DFT results

normal spinel magnesium aluminium oxide | diffusion Monte Carlo on cohesion (with LDA's fixed nodes) | DMC cohesive energy: 6.09 eV/atom; vs measured: cohesive energy 6.101 eV per atom
TeSe<sub>3</sub>O<sub>8</sub> (Pm, #6) | diffusion Monte Carlo on cohesion (with LDA's fixed nodes) | DMC cohesive energy: 3.34 eV/atom
ZrI<sub>2</sub> (zirconium(II) iodide) (R3m, #160) | diffusion Monte Carlo on cohesion (with LDA's fixed nodes) | DMC cohesive energy: 3.97 eV/atom
KMgSb (P4/nmm, #129) | diffusion Monte Carlo on cohesion (with LDA's fixed nodes) | DMC cohesive energy: 2.40 eV/atom
Cs3As2Br9 (P-3m1) | diffusion Monte Carlo on cohesion (with LDA's fixed nodes) | DMC cohesive energy: 2.68 eV/atom
orthorhombic calcium zirconium trioxide (Pnma, #62) | diffusion Monte Carlo on cohesion (with LDA's fixed nodes) | DMC cohesive energy: 6.87 eV/atom
ClF<sub>3</sub> (chlorine trifluoride) (P-1, #2) | diffusion Monte Carlo on cohesion (with LDA's fixed nodes) | DMC cohesive energy: 1.43 eV/atom
BeAl2O4 (Pnma) | diffusion Monte Carlo on cohesion (with LDA's fixed nodes) | DMC cohesive energy: 6.39 eV/atom
chalcopyrite magnesium silicon arsenide (I-42d, #122) | diffusion Monte Carlo on cohesion (with LDA's fixed nodes) | DMC cohesive energy: 3.42 eV/atom
Sb<sub>2</sub>O<sub>5</sub> (antimonic oxide) (C2/c, #15) | diffusion Monte Carlo on cohesion (with LDA's fixed nodes) | DMC cohesive energy: 4.30 eV/atom; vs measured: cohesive energy 4.2 eV per atom
BrF (bromine(I) fluoride) (Cmc2<sub>1</sub>, #36) | diffusion Monte Carlo on cohesion (with LDA's fixed nodes) | DMC cohesive energy: 1.49 eV/atom
As2Se3 (P-3m1) | diffusion Monte Carlo on cohesion (with LDA's fixed nodes) | DMC cohesive energy: 2.71 eV/atom; vs measured: As2Se3 (phase not stated): cohesive energy 2.93 eV per atom (heats of formation)
orthorhombic lanthanum yttriate (Pnma, #62) | diffusion Monte Carlo on cohesion (with LDA's fixed nodes) | DMC cohesive energy: 7.28 eV/atom
anti-Ruddlesden-Popper Ca<sub>4</sub>Sb<sub>2</sub>O | diffusion Monte Carlo on cohesion (with LDA's fixed nodes) | DMC cohesive energy: 3.99 eV/atom
Sr3Al2P4 (C2/c) | diffusion Monte Carlo on cohesion (with LDA's fixed nodes) | DMC cohesive energy: 3.99 eV/atom
IO<sub>2</sub> (diiodine tetroxide) (P2<sub>1</sub>/c, #14) | diffusion Monte Carlo on cohesion (with LDA's fixed nodes) | DMC cohesive energy: 2.29 eV/atom
rock-salt strontium monosulfide | diffusion Monte Carlo on cohesion (with LDA's fixed nodes) | DMC cohesive energy: 4.76 eV/atom; vs measured: cohesive energy 212 kcal/mol (0 K)